BaSc2F8 (C2) by r2SCAN meta-GGA => elastic constant (C44) 34.6 GPa, elastic constant (C55) 23.9 GPa, elastic constant (C66) 27.5 GPa, elastic constant (C15) -14.5 GPa, elastic constant (C25) -6.7 GPa, elastic constant (C35) 7.3 GPa
TiPbO₃ (P2/c) by r2SCAN meta-GGA => elastic constant (C46) 2.8 GPa
Al₅Ag₆ (Cm) by r2SCAN meta-GGA => elastic constant (C11) 144 GPa, elastic constant (C12) 77.3 GPa, elastic constant (C13) 88.4 GPa, elastic constant (C22) 155 GPa, elastic constant (C23) 71.2 GPa, elastic constant (C33) 147 GPa
SnZrSr₂O₆ (P2₁/c) by r2SCAN meta-GGA => elastic constant (C46) 0.8 GPa
ordered Ga₀.₈Al₀.₂Sb (R3m) by r2SCAN+rVV10 => elastic constant (C11) 108 GPa, elastic constant (C12) 33.6 GPa, elastic constant (C13) 27.2 GPa, elastic constant (C33) 114 GPa, elastic constant (C44) 30.4 GPa, elastic constant (C14) -9.1 GPa
C15H26O3S (P1) by r2SCAN+rVV10 => elastic constant (C11) 20.4 GPa, elastic constant (C12) 7.5 GPa, elastic constant (C13) 7.1 GPa, elastic constant (C22) 20.6 GPa, elastic constant (C23) 6.5 GPa, elastic constant (C33) 26.6 GPa
AlMn₃Zr₂ (C2/m) by r2SCAN meta-GGA => elastic constant (C46) 4.1 GPa
Ir2GeSi (P21/c) by r2SCAN meta-GGA => elastic constant (C44) 90.3 GPa, elastic constant (C55) 81.6 GPa, elastic constant (C66) 98.1 GPa, elastic constant (C15) 13.3 GPa, elastic constant (C25) 5.3 GPa, elastic constant (C35) 12.6 GPa
BaMgZn2F8 (P-1) by r2SCAN meta-GGA => elastic constant (C24) 13.4 GPa, elastic constant (C25) 0.4 GPa, elastic constant (C26) 16.7 GPa, elastic constant (C34) 13.5 GPa, elastic constant (C35) -4.5 GPa, elastic constant (C36) 8.3 GPa
Sn₂Zr₃ScC₂ (P3m1) by r2SCAN meta-GGA => elastic constant (C11) 242 GPa, elastic constant (C12) 71.2 GPa, elastic constant (C13) 69.1 GPa, elastic constant (C33) 239 GPa, elastic constant (C44) 81.5 GPa, elastic constant (C14) 1.6 GPa
Rh2PdZn3 (Cmmm) by r2SCAN meta-GGA => elastic constant (C44) 104 GPa, elastic constant (C55) 105 GPa, elastic constant (C66) 51.5 GPa
Ti₂CrO₅ (P-1) by r2SCAN+U => elastic constant (C44) 90.2 GPa, elastic constant (C55) 103 GPa, elastic constant (C66) 96.9 GPa, elastic constant (C14) -8.9 GPa, elastic constant (C15) -16.7 GPa, elastic constant (C16) -9.2 GPa
VPt4 (I4/m) by r2SCAN meta-GGA => elastic constant (C11) 373 GPa, elastic constant (C12) 173 GPa, elastic constant (C13) 198 GPa, elastic constant (C33) 332 GPa, elastic constant (C44) 127 GPa, elastic constant (C66) 87.3 GPa
C₃H₇CoNO₇ (P2₁2₁2₁) by r2SCAN+U+rVV10 => elastic constant (C44) 22.0 GPa, elastic constant (C55) 11.3 GPa, elastic constant (C66) 30.3 GPa
Ga₃ZnSb₄ (I-42m) by r2SCAN+rVV10 => elastic constant (C11) 74.3 GPa, elastic constant (C12) 44.5 GPa, elastic constant (C13) 45.3 GPa, elastic constant (C33) 73.3 GPa, elastic constant (C44) 29.3 GPa, elastic constant (C66) 27.6 GPa
LaFeGa (C2/m) by r2SCAN meta-GGA => elastic constant (C44) 32.2 GPa, elastic constant (C55) 24.0 GPa, elastic constant (C66) 50.6 GPa, elastic constant (C15) 18.3 GPa, elastic constant (C25) 10.9 GPa, elastic constant (C35) -18.2 GPa
RhCuAg₂F₆ (P2₁/c) by r2SCAN meta-GGA => elastic constant (C44) 13.2 GPa, elastic constant (C55) 13.9 GPa, elastic constant (C66) 10.3 GPa, elastic constant (C15) 0.6 GPa, elastic constant (C25) -0.1 GPa, elastic constant (C35) 0.5 GPa
FeB₂F₈ (C2/m) by r2SCAN+U+rVV10 => elastic constant (C44) 14.3 GPa, elastic constant (C55) 20.7 GPa, elastic constant (C66) 6.1 GPa, elastic constant (C15) -12.6 GPa, elastic constant (C25) -5.7 GPa, elastic constant (C35) -0.7 GPa
Pt₂Mg₄LaBa (Amm2) by r2SCAN meta-GGA => elastic constant (C11) 78.6 GPa, elastic constant (C12) 49.8 GPa, elastic constant (C13) 24.2 GPa, elastic constant (C22) 79.7 GPa, elastic constant (C23) 39.9 GPa, elastic constant (C33) 73.2 GPa
AgSrF₆ (P-1) by r2SCAN meta-GGA => elastic constant (C44) 34.6 GPa, elastic constant (C55) 37.8 GPa, elastic constant (C66) 24.4 GPa, elastic constant (C14) 9.7 GPa, elastic constant (C15) -4.2 GPa, elastic constant (C16) -2.3 GPa
La2PdGa (Amm2) by r2SCAN meta-GGA => elastic constant (C44) 5.6 GPa, elastic constant (C55) 16.8 GPa, elastic constant (C66) 13.1 GPa
In₃PdRh₂ (P4/mmm) by r2SCAN meta-GGA => elastic constant (C11) 205 GPa, elastic constant (C12) 127 GPa, elastic constant (C13) 145 GPa, elastic constant (C33) 176 GPa, elastic constant (C44) 76.6 GPa, elastic constant (C66) 67.2 GPa
Sc3SbP (Pmmn) by r2SCAN meta-GGA => elastic constant (C11) 149 GPa, elastic constant (C12) 57.6 GPa, elastic constant (C13) 62.6 GPa, elastic constant (C22) 160 GPa, elastic constant (C23) 39.5 GPa, elastic constant (C33) 132 GPa
CuInSeS (I212121) by r2SCAN meta-GGA => elastic constant (C44) 34.9 GPa, elastic constant (C55) 36.3 GPa, elastic constant (C66) 36.2 GPa